Calculated properties

1. MnFePtAl (F-43m): MACE-MPA-0 (machine-learned potential) modulus of rigidity (Hill average) 63.97 GPa, modulus of elasticity (Hill average) 171.7 GPa, single-crystal elastic constant C11 212.5 GPa, single-crystal elastic constant C12 166.0 GPa, single-crystal elastic constant C44 122.4 GPa, Hill-averaged Poisson ratio 0.342
2. KAg2Cu3P2 (R-3m): r2SCAN+rVV10 DOS near E_F (about ±0.2 eV) 0.070 states/eV per atom